{"compound": "CaCd2P2", "space_group": "P-3m1, No. 164", "method": "HSE06 with spin-orbit coupling where it matters, averaged at 300 K, over all directions", "HSE06 mean hole effective mass mh* [m_e]": 0.56}
{"compound": "Hf3ZrO8", "space_group": "P-1, No. 2", "method": "r²SCAN", "volumetric mass density [g cm⁻³]": 9.03, "ΔE vs. competing phases [meV atom⁻¹]": 1, "E_coh per atom [eV per atom]": 7.77}
{"compound": "Ca2NdSbO6", "space_group": "P2_1/c, No. 14", "method": "r²SCAN", "atomic volume [Å3/atom]": 13.7}
{"compound": "ThMn3Al2(10-10) surface", "space_group": "P6/mmm, No. 191", "method": "r²SCAN", "Ead (intact N2, r2SCAN) [eV]": -2.68}
{"compound": "Ca4As2Te", "space_group": "I-42d, No. 122", "method": "HSE06", "computed bandgap energy [eV]": 2.25}
{"compound": "Y8Sc18GaN27", "space_group": "P3m1", "system": "(20-21) surface", "method": "r²SCAN", "remark": "may be polar", "E_surf [J/m2]": 1.57}
{"compound": "SrCaSi", "space_group": "Pnma", "method": "r²SCAN", "ΔE for the lowest-energy site swap of two unlike atoms [eV]": 0.39}
{"compound": "AgZn2F5(041) surface", "space_group": "Cmcm, No. 63", "method": "r2SCAN+rVV10", "E_surf [J/m2]": 0.61}